crystal & case & functional & remark & result \\
\hline
amorphous SiO2 with 4.1 OH/nm² & reaction O-H* + Si2H6 → O-SiH2(SiH3)* + H2, 1.45 nm² cell & r2SCAN+rVV10 & this method missed its lab check on barriers; one patch of a glass that a learned potential made; the slab has a lower form & activation energy Ea referenced to the adsorbed state 1.56 eV; transition-state energy referenced to the reactants at infinite separation 1.05 eV \\
surface reaction PH(ads) → H(ads) + P(ads) on Al/Ir-terminated IrAl(110) & - & harmonic transition-state theory on RPBE//rev-vdW-DF2 & the saddle is mainly another motion than the bond's breaking & log₁₀ of the forward rate constant kf (s⁻¹) at 200 °C 7.8; log₁₀ of the forward rate constant kf (s⁻¹) at 300 °C 8.8; log₁₀ of the forward rate constant kf (s⁻¹) at 400 °C 9.5; 300 °C reverse rate constant per site at unit coverages, log10(k/s⁻¹) 3.5 \\